Computed values

Calculations on the (110) facet of BaVS3 (barium vanadium sulfide) (space group C222_1, no. 20) (5.7 Å thick layer) with MACE-MPA-0 (machine-learned potential) yield a surface formation energy of 0.29 J/m².
With r2SCAN, we obtain for Ca2Zn4InGa3 (space group C222) a near-Fermi-level density of states (DOS, window half-width ≈ 0.4 eV) of 0.314 states/eV per atom.
With LDA+U, we obtain for a sheet of CoTeMoO6 (space group P21212) (1 layer) (remark: not the ground state) a net magnetic moment μ of 0.33 μB per atom.
Calculations on the (110) facet of MnCo3Ga4 (space group P4/mmm, no. 123) (5.9 Å thick layer) with HSEsol (remark: doubtful) yield a work function of 4.51 eV.
Calculations on a Te_Se center (site 1 of 2) in a sheet of Sb2Se3 (antimony(III) selenide) (1 of 18 replaced) with PET-OMat-S (machine-learned potential) yield a ΔE_sub of 0.34 eV.
Calculations on HfTi2Al2 (space group P4/mbm, no. 127) with MACE-MPA-0 (machine-learned potential) yield a frequency of the lowest Γ-point optical mode (negative values denote imaginary frequencies) of 65.23 1/cm.
With AM05, we obtain for a neutral Vac_F center (next to 2 Ca, 8 F, 1 Na and 1 Y) in NaCaYF6 (space group P3, no. 143) (27-atom host supercell, chemical potentials taken from the elemental phases) (remark: doubtful: it includes the strain energy of another functional's geometry) a formation energy of 6.72 eV.
Calculations on AlTaSe2S2 (space group P-1, no. 2) with r2SCAN+D3(BJ) yield a ρ_calc of 5.471 g/cc, a ⟨d_NN⟩ of 2.450 angstrom, a length of lattice vector a of 6.975 angstrom, a length of lattice vector b of 7.081 angstrom, a lattice parameter c of 7.231 angstrom and an average distance from S to its 3 nearest neighbors of 2.439 angstrom.
Calculations on the (110) surface of NbWGe4 (space group C2/m) (9.3 Å film) with PBEsol yield a near-Fermi-level density of states (DOS, window half-width ≈ 0.2 eV) of 0.544 states/eV per atom.
With HSE06, we obtain for the (111) surface of Sc2CrH6 (space group Fm-3m) (7.5 Å film) a surface formation energy of 1.05 J/m².
With PET-MAD-S 1.6 (machine-learned potential), we obtain for K2NaZnF6 (space group Fm-3m, no. 225) a formation energy from the elements of -2.68 eV atom⁻¹.
With mBEEF, we obtain for a sheet of LaPtI (space group P-3m1, no. 164) (1 layer thick) (remark: doubtful: it includes the strain energy of another functional's geometry) a formation energy from the elements of -1.52 eV atom⁻¹.
Calculations on a Na_Li center in LiZrPdAl (space group F-43m, no. 216) (1 of 8 replaced) with optB88-vdW (remark: doubtful: it includes the strain energy of another functional's geometry) yield a ΔE_sub of 1.44 eV.
With r2SCAN, we obtain for a neutral La_Ba center in Ba2LaCo2TaO8 (space group P4/mmm, no. 123) (28-atom simulation cell) a maximum spin magnetic moment on a single atom of 2.357 Bohr magnetons.
With HSE06, we obtain for a N_O center (site 5 of 5) in Ba2NiTe4O10Cl2 (space group P-1, no. 2) (1 of 20 replaced) (remark: doubtful: the cell isn't fully relaxed) a theoretical maximum gap around the Fermi energy of 2.019 eV, a theoretical E_gap (HOMO-LUMO) of 2.019 eV, a M_tot per cell of 3 Bohr magnetons and a maximum spin magnetic moment on a single atom of 1.719 Bohr magnetons.
Calculations on the (010) facet of CoPt3Ni2 (space group Cmmm, no. 65) (11.4 Å thick layer) with GAM yield a near-Fermi-level density of states (DOS, window half-width ≈ 0.2 eV) of 1.309 states/eV per atom, a spin polarization around the Fermi energy of -69.54 % and a maximum spin magnetic moment on a single atom of 2.181 Bohr magnetons.